Calculated properties

Task: estimate the hybrid DFT (HSE06) result for a substitutional chlorine impurity at the sulfur site (Cl_S) in RuPS [P21/c, monoclinic].
Answer: transition level above valence band (+1/0) 0.57 eV, transition level below conduction band (+1/0) 0.66 eV, transition level above valence band (0/-1) 0.95 eV and transition level below conduction band (0/-1) 0.29 eV

Q: What does DFT (r2SCAN) give for interstitial fluorine neighboring a substitutional silicon impurity at the gallium site (F_i–Si_Ga) in ZnGaInO4 [P2/m, monoclinic] (atomically ordered alloy) (remark: Si_Ga–F_i(0) can rearrange into a lower defect; Si_Ga–F_i can rearrange into a lower defect)?
A: The transition level above valence band (+1/0) is -0.15 eV.

Task: estimate the r2SCAN with HSE06 band edges result for a sulfur-on-zinc antisite (S_Zn) in 4H-ZnS [P63mc, hexagonal] (Wyckoff position 2b at (1/3, 2/3, 0.25)).
Answer: transition level above valence band (+2/+1) 0.17 eV, transition level below conduction band (+2/+1) 3.24 eV, transition level above valence band (+1/0) 0.67 eV, transition level below conduction band (+1/0) 2.74 eV, transition level above valence band (0/-1) 1.96 eV and transition level below conduction band (0/-1) 1.45 eV

Task: estimate the hybrid DFT (HSE06) result for an aluminum-site vacancy (V_Al) in ordered AlSb0.5As0.5 [P-4m2, tetragonal] (remark: further charges may be stable).
Answer: transition level above valence band (+1/0) 0.35 eV, transition level below conduction band (+1/0) 1.03 eV, transition level above valence band (0/-1) 0.44 eV, transition level below conduction band (0/-1) 0.94 eV, transition level above valence band (-1/-2) 1.07 eV and transition level below conduction band (-1/-2) 0.31 eV

Q: What does hybrid DFT (HSE06) give for a substitutional sulfur impurity at the phosphorus site (S_P) in SrP3 [C2/m, monoclinic] (8j site at (0.15, 0.25, 0.99)) (remark: further charges may be stable)?
A: The transition level above valence band (+1/-1) is 0.62 eV and the transition level below conduction band (+1/-1) is 0.35 eV.

Q: What does DFT (r2SCAN) give for interstitial oxygen neighboring a carbon-on-silicon antisite (O_i–C_Si) in 4H-SiC (remark: C_Si–O_i(+1) can rearrange into a lower defect; C_Si–O_i can rearrange into a lower defect)?
A: The transition level above valence band (+1/0) is 0.70 eV.

Q: What does hybrid DFT (HSE06) give for a substitutional strontium impurity at the hafnium site neighboring a substitutional aluminum impurity at the hafnium site (Sr_Hf–Al_Hf) in HfO2 [Pca21, orthorhombic] (remark: the host may rearrange around Al_Hf–Sr_Hf(0); the host may rearrange around Al_Hf–Sr_Hf(-1))?
A: The transition level above valence band (0/-1) is 0.80 eV and the transition level below conduction band (0/-1) is 5.28 eV.

Q: What does r2SCAN+rVV10 with HSE06 band edges give for interstitial phosphorus (P_i) in 2H-WSe2 [P63/mmc, hexagonal]?
A: The transition level above valence band (+1/0) is 0.03 eV, the transition level below conduction band (+1/0) is 1.47 eV, the transition level above valence band (0/-1) is 0.23 eV and the transition level below conduction band (0/-1) is 1.27 eV.

Q: What does hybrid DFT (HSE06) give for interstitial hydrogen (H_i) in Aurivillius-phase W2Bi2O9 [Pbcn, orthorhombic] (remark: further charges may be stable)?
A: The transition level above valence band (+1/-1) is 3.07 eV and the transition level below conduction band (+1/-1) is 0.49 eV.

As measured, ZnSe (F-43m) has a defect level above the valence band of 650 meV (for Cu, acceptor) and a defect level below the conduction band of 1.98 eV (single crystal, for Cu, acceptor, Cu on Zn site, singly negative to neutral).
Task: estimate the hybrid DFT (HSE06) result for a substitutional copper impurity at the zinc site (Cu_Zn) in cubic ZnSe (remark: further charges may be stable).
Answer: transition level above valence band (0/-1) 0.72 eV and transition level below conduction band (0/-1) 1.70 eV

Q: What does hybrid DFT (HSE06) give for a substitutional oxygen impurity at the fluorine site (O_F) in α-AlLi3F6 (on the 4a site, fractional coordinates 0.01, 0.41, 0.66)?
A: The transition level above valence band (+1/0) is 1.97 eV, the transition level below conduction band (+1/0) is 8.73 eV, the transition level above valence band (0/-1) is 4.46 eV and the transition level below conduction band (0/-1) is 6.24 eV.

Task: estimate the r2SCAN with HSE06 band edges result for interstitial oxygen (O_i) in pyrochlore Sn2Lu2O7 (remark: further charges may be stable).
Answer: transition level above valence band (0/-2) 1.75 eV and transition level below conduction band (0/-2) 2.67 eV

Q: What does DFT (r2SCAN) give for a hafnium-site vacancy neighboring a substitutional titanium impurity at the hafnium site (V_Hf–Ti_Hf) in hafnon (HfSiO4) (remark: Ti_Hf–v_Hf(-4) may not be converged; Ti_Hf–v_Hf(-5) may not be converged)?
A: The transition level above valence band (-4/-5) is 5.10 eV.

Task: estimate the r2SCAN+rVV10 with HSE06 band edges result for a cadmium-on-aluminum antisite (Cd_Al) in defect chalcopyrite Al2CdTe4 [I-4, tetragonal] (2c (0, 0.5, 0.25)) (remark: further charges may be stable).
Answer: transition level above valence band (0/-1) 0.45 eV and transition level below conduction band (0/-1) 2.12 eV

Task: estimate the hybrid DFT (HSE06) result for a substitutional vanadium impurity at the lanthanum site in La2O2Se [P-3m1, trigonal].
Answer: transition level above valence band (-1/-2) 3.15 eV and transition level below conduction band (-1/-2) 0.23 eV

Task: estimate the hybrid DFT (HSE06) result for a substitutional silicon impurity at the aluminum site (Si_Al) in Al2Ca3As4 [C2/c, monoclinic].
Answer: transition level above valence band (+1/0) 1.42 eV, transition level below conduction band (+1/0) 0.31 eV, transition level above valence band (0/-1) 1.43 eV and transition level below conduction band (0/-1) 0.30 eV

Q: What does r2SCAN+rVV10 with HSE06 band edges give for Al vacancy in ZnAl2Te4 [I-4] (site 2b at 0 0 0.5) (remark: further charges may be stable)?
A: The transition level above valence band (+3/+2) is 0.20 eV, the transition level below conduction band (+3/+2) is 2.24 eV, the transition level above valence band (+2/+1) is 0.35 eV, the transition level below conduction band (+2/+1) is 2.09 eV, the transition level above valence band (+1/-1) is 0.37 eV and the transition level below conduction band (+1/-1) is 2.08 eV.

Task: estimate the hybrid DFT (HSE06) result for a scandium-site vacancy (V_Sc) in MoSc6O12 [R-3, rhombohedral].
Answer: transition level above valence band (+3/+2) 0.97 eV, transition level below conduction band (+3/+2) 2.83 eV, transition level above valence band (+2/+1) 1.41 eV, transition level below conduction band (+2/+1) 2.39 eV, transition level above valence band (+1/0) 1.66 eV and transition level below conduction band (+1/0) 2.14 eV

Q: What does r2SCAN with HSE06 band edges give for a substitutional oxygen impurity at the arsenic site (O_As) in ZnAs2 [P43212, tetragonal] (8b position, fractional coordinates 0.0, 0.98, 0.87)?
A: The transition level above valence band (+1/0) is 0.62 eV, the transition level below conduction band (+1/0) is 1.11 eV, the transition level above valence band (0/-1) is 0.90 eV and the transition level below conduction band (0/-1) is 0.84 eV.

Q: What does r2SCAN+rVV10 with HSE06 band edges give for a substitutional lithium impurity at the beryllium site (Li_Be) in BeK4P2 [R-3m, rhombohedral] (remark: further charges may be stable)?
A: The transition level above valence band (0/-1) is 1.11 eV and the transition level below conduction band (0/-1) is 0.77 eV.

Task: estimate the r2SCAN with HSE06 band edges result for Cl on O's site in La2Zr2O7 [C2/m] (site 2c at 0 0 0.5).
Answer: transition level above valence band (+1/0) 4.73 eV, transition level below conduction band (+1/0) 0.91 eV, transition level above valence band (0/-1) 5.01 eV and transition level below conduction band (0/-1) 0.62 eV

Q: What does hybrid DFT (HSE06) give for interstitial aluminum (Al_i) in ordered In0.25Al0.75N [Cm, monoclinic] (remark: further charges may be stable)?
A: The transition level above valence band (+1/0) is 3.46 eV and the transition level below conduction band (+1/0) is 0.04 eV.

Task: estimate the r2SCAN with HSE06 band edges result for interstitial zinc (Zn_i) in ordered Cd0.25Zn0.75Se [P-43m, cubic] (remark: further charges may be stable).
Answer: transition level above valence band (+2/+1) 2.02 eV, transition level below conduction band (+2/+1) 0.08 eV, transition level above valence band (+1/0) 2.08 eV and transition level below conduction band (+1/0) 0.02 eV

Task: estimate the hybrid DFT (HSE06) result for a lithium-site vacancy (V_Li) in hexagonal Li2O2 (crystallographic site 2c: x/a = 1/3, y/b = 2/3, z/c = 0.25).
Answer: transition level above valence band (0/-1) 0.83 eV and transition level below conduction band (0/-1) 3.61 eV

Task: estimate the r2SCAN with HSE06 band edges result for a substitutional silicon impurity at the phosphorus site (Si_P) in AgSrP [P63/mmc, hexagonal].
Answer: transition level above valence band (0/-1) 0.01 eV and transition level below conduction band (0/-1) 0.88 eV

Q: What does DD-RSH-CAM give for interstitial hydrogen (H_i) in ordered Mg0.5Zn0.5O [P3m1, trigonal]?
A: The transition level above valence band (+1/-1) is 5.04 eV and the transition level below conduction band (+1/-1) is 0.40 eV.

Q: What does r2SCAN with HSE06 band edges give for La vacancy in La3CuO2S3 [Pnma] (site 4c at 0.37 0.25 0.1) (remark: further charges may be stable)?
A: The transition level above valence band (-2/-3) is 0.42 eV and the transition level below conduction band (-2/-3) is 1.41 eV.

Q: What does r2SCAN+rVV10 with HSE06 band edges give for Ag on Zn's site in AgZnInSe3 [Cm]?
A: The transition level above valence band (0/-1) is 0.26 eV and the transition level below conduction band (0/-1) is 0.69 eV.

Q: What does r2SCAN+rVV10 with HSE06 band edges give for O vacancy in C6H3Cl2OTl [P21/c]?
A: The transition level above valence band (+1/0) is 0.17 eV, the transition level below conduction band (+1/0) is 3.61 eV, the transition level above valence band (0/-1) is 3.31 eV and the transition level below conduction band (0/-1) is 0.48 eV.

Task: estimate the DFT (r2SCAN) result for Si on Sc's site next to a vacancy of Sc in cubic Sc2O3 [Ia-3] (remark: the host may rearrange around Si_Sc–v_Sc(+3); the host may rearrange around Si_Sc–v_Sc(+2)).
Answer: transition level above valence band (+3/+2) -0.04 eV

Q: What does hybrid DFT (HSE06) give for F on S's site in Ag3NbS4 [P-43m]?
A: The transition level above valence band (+1/0) is 1.39 eV, the transition level below conduction band (+1/0) is 1.16 eV, the transition level above valence band (0/-1) is 2.15 eV and the transition level below conduction band (0/-1) is 0.41 eV.

Q: What does hybrid DFT (HSE06) give for a substitutional lithium impurity at the cadmium site (Li_Cd) in GaCdAsS [R3m, rhombohedral] (remark: further charges may be stable)?
A: The transition level above valence band (0/-1) is 0.05 eV and the transition level below conduction band (0/-1) is 1.34 eV.